melt-quenched amorphous SiZrAlOxNy (Si:Zr:Al = 64:25:11, O:N = 53:47)
functional: r2SCAN+rVV10
remark: a learned potential made the glass
material density: 3.632 g/cm^3
tensile modulus: 156 GPa
average coordination number of the cations: 4.55
mean bond distance: 1.867 Å
energy of formation ΔEf: -2.18 eV atom⁻¹

melt-quenched amorphous Ga₀.₃₉Zn₀.₃₅In₀.₂₆O₁.₃₂
functional: r2SCAN+rVV10
remark: a learned potential made the glass
material density: 5.822 g/cm^3
tensile modulus: 108 GPa
average coordination number of the cations: 4.74
mean bond distance: 2.008 Å
energy of formation ΔEf: -1.80 eV atom⁻¹

melt-quenched amorphous SiAlOxNy (Si:Al = 55:45, O:N = 69:31)
functional: r2SCAN with HSE06's shift
remark: a learned potential made the glass
calculated Tauc gap: 5.42 eV
n(633 nm): 1.734

melt-quenched amorphous SiCaOxNy (Si:Ca = 59:41, O:N = 83:17)
functional: DFT-r2SCAN
remark: a learned potential made the glass
total dielectric constant (electronic + ionic): 8.91

melt-quenched amorphous As₄₅S₅Se₁₅Te₃₅
functional: r2SCAN with HSE06's shift
remark: a learned potential made the glass; this method failed a lab check: Tauc gap, between like materials
calculated Tauc gap: 0.882 eV

melt-quenched amorphous In₀.₄₈Sn₀.₂₆Ga₀.₁₃Zn₀.₁₃O₁.₅₆₅
functional: r2SCAN with HSE06's shift
remark: a learned potential made the glass
calculated Tauc gap: 2.17 eV
n(633 nm): 2.089

melt-quenched amorphous S₅₉Si₁₂Te₂₉
functional: r2SCAN+rVV10
remark: a learned potential made the glass
material density: 3.359 g/cm^3
tensile modulus: 14.7 GPa
mean coordination number (MCN): 2.33
mean bond distance: 2.324 Å
energy of formation ΔEf: -0.144 eV atom⁻¹

melt-quenched amorphous As₄₂Se₅₈
functional: DFT-r2SCAN
remark: a learned potential made the glass
total dielectric constant (electronic + ionic): 10.6

melt-quenched amorphous Ge₄₀Se₁₀.₈Te₄₉.₂
functional: r2SCAN+D3
remark: a learned potential made the glass
per-atom formation energy: 0.00948 eV atom⁻¹

melt-quenched amorphous Ge₁₆Sb₁₆Se₆₈
functional: r2SCAN with HSE06's shift
remark: a learned potential made the glass
n(1550 nm): 2.727

melt-quenched amorphous SiYCaOxNy (Si:Y:Ca = 78:16:6, O:N = 41:59)
functional: r2SCAN+rVV10
remark: a learned potential made the glass
material density: 3.334 g/cm^3
tensile modulus: 161 GPa
average coordination number of the cations: 4.59
mean bond distance: 1.928 Å
energy of formation ΔEf: -1.98 eV atom⁻¹

a-Si₁₈W₅₇Zr₂₅
functional: DFT-r2SCAN
remark: a learned potential made the glass
material density: 12.65 g/cm^3
mean coordination number (MCN): 12.4
mean bond distance: 2.924 Å
energy of formation ΔEf: 0.0407 eV atom⁻¹